Li₆MoN₄ (P4₂/nmc, No. 137) was studied in r2SCAN+rVV10, where its magnetic moment equals 0.00 Bohr magnetons per atom. Within r²SCAN, Li₉Ni₄Sn₁₁ (Cmmm, No. 65) is found to have a magnetic moment of 0.00 Bohr magnetons per atom. Within r²SCAN, YSc2Al (P4/mmm) is found to have a magnetic moment of 0.37 Bohr magnetons per atom. SbAs (antimony arsenide) (R3m, No. 160) was studied in r²SCAN, where its magnetic moment equals 0.00 Bohr magnetons per atom.